Computed values

Crystal, Symmetry, System, Theory, Remark, Defect formation energy E^f for a mid-gap Fermi level [eV]
Sc2TeS2, Immm, "point defect N_Te, optimal growth conditions for forming the defect", r²SCAN+rVV10 with HSE06 band edges, -, 2.48
orthorhombic CaGe2O5, -, "point defect Ca_Ge, Wyckoff site 4h, x = 0.11, y = 0.65, z = 0.5, growth conditions giving the lowest defect formation energy", r²SCAN with HSE06 band edges, further charges may be stable, 4.39
MgHgO2, R-3m, "point defect Hg_Mg, in equilibrium with the competing phases the host would decompose into", r²SCAN with HSE06 band edges, -, 1.00
BaAg2SnSeS3, P1, "point defect Va_Sn, optimal growth conditions for forming the defect", r²SCAN+rVV10 with HSE06 band edges, further charges may be stable, 0.95
Mg3(BO3)2, Pnnm, "point defect Va_O, Wyckoff site 8h, x = 0.2, y = 0.7, z = 0.36, growth conditions giving the lowest defect formation energy", r²SCAN with HSE06 band edges, -, 2.13
ZnBeGe2N4, I-4, "interstitial H, in the growth that favours it most", r²SCAN with HSE06 band edges, -, 1.49
CdSc2Se4, Fd-3m, "point defect Se_i, optimal growth conditions for forming the defect", r²SCAN+rVV10 with HSE06 band edges, -, 1.29
AgCd2InS4, I-42m, "S vacancy, in the growth that favours it most", r²SCAN+rVV10 with HSE06 band edges, -, 2.04
HgCd2Te2Se, Cmc21, "point defect Va_Se, optimal growth conditions for forming the defect", r²SCAN+rVV10 with HSE06 band edges, -, 1.25
Cd4Se3S, Pmn21, "In on Cd's site, site 2a at 0 0.83 0.48, in the growth that favours it most", r²SCAN+rVV10 with HSE06 band edges, -, -0.48
stannite-type Cu2ZnSnS4, -, "point defect Li_Zn, optimal growth conditions for forming the defect", r²SCAN with HSE06 band edges, further charges may be stable, 0.26
MgHgSe2, P-4m2, "Se on Hg's site, in the growth that favours it most", r²SCAN+rVV10 with HSE06 band edges, -, 1.52